Computed values

At the r2SCAN level, a Zn atom (bonded to 4 O; 3.23 Å from the defect) at an O vacancy (charge +2; the missing O was bonded to 1 In and 2 Zn; nearest metals Zn at 2.0 Å, Zn at 2.1 Å, In at 2.3 Å, Zn at 3.2 Å and In at 3.6 Å) in a-InZnO (In:Zn = 5:1) (remark: such values missed their lab check; a learned potential made the glass) shows a quadrupole coupling C_Q of ⁶⁷Zn of 13.2 MHz and a field-gradient asymmetry η of 0.69.

At the LAK on r2SCAN geometries level, a Zn atom (bonded to 5 O at 1.91 to 2.22 Å) in amorphous In-Ga-Zn oxide (In:Ga:Zn = 2:1:2) (defect-free, quenched sample 6) (remark: such values missed their lab check; a learned potential made the glass) shows a quadrupole coupling C_Q of ⁶⁷Zn of 29.1 MHz.

According to r2SCAN, a Zn atom (bonded to 3 O and 1 H; to 4 O without the defect; 1.78 Å from the defect) at an O vacancy holding one H (charge +1; as H on metal; the missing O was bonded to 1 In, 1 Ga and 1 Zn; nearest metals Zn at 2.0 Å, Ga at 2.0 Å, In at 2.9 Å, Ga at 3.1 Å and Ga at 3.2 Å) in amorphous In-Ga-Zn oxide (In:Ga:Zn = 1:2:1) (remark: such values missed their lab check; a learned potential made the glass) has a quadrupole coupling C_Q of ⁶⁷Zn of 16.6 MHz and a field-gradient asymmetry η of 0.76.

According to r2SCAN, a Zn atom (bonded to 4 O; to 3 O without the defect; 2.45 Å from the defect) at interstitial H (charge -1; as a hydroxyl; nearest metals Zn at 2.4 Å, Zn at 2.5 Å, Zn at 2.6 Å, Zn at 2.6 Å and Ga at 3.2 Å) in amorphous Ga-Zn oxide (Ga:Zn = 1:2) (remark: such values missed their lab check; a learned potential made the glass; metals trap two of the electrons, and in HSE06 such forms are almost never as stable as charge +1; includes a lasting rearrangement of the glass; the sign means little, as η is near 1) has a quadrupole coupling C_Q of ⁶⁷Zn of 24.1 MHz and a field-gradient asymmetry η of 0.96.